CoCuAl2 in Fm-3m, (110) surface, 8.2 Å slab | HSE06 hybrid DFT (remark: doubtful: it includes the strain energy of another functional's geometry) | surface formation energy 1.54 J/m2
TaRh3 in P63/mmc, (0001) surface, 13.3 Å slab | DFT (PBEsol) | surface formation energy 2.75 J/m2
NbV2 in P63/mmc, (10-10) surface, 13.1 Å slab | HSE06 hybrid DFT (remark: doubtful: it includes the strain energy of another functional's geometry) | surface formation energy 2.80 J/m2
SnTiO3 in P21/m, (010) surface, 5.6 Å film | r2SCAN meta-GGA | surface formation energy 0.70 J/m2
SrCaAg2As2 in P-3m1, (11-20) surface, 8.9 Å slab | r2SCAN meta-GGA | surface formation energy 0.80 J/m2
Li2ZrF6 in P-31m, (10-11) surface, 6.3 Å film | HSE06 hybrid DFT | surface formation energy 0.30 J/m2
SrTe in P63/mmc, (10-10) surface, 8.0 Å slab | PET-OMAD-S+D3(BJ) (machine-learned potential) | surface formation energy 0.70 J/m2
Pt5Pd in P4/mmm, (110) surface, 7.8 Å slab | DFT (PBEsol) | surface formation energy 2.18 J/m2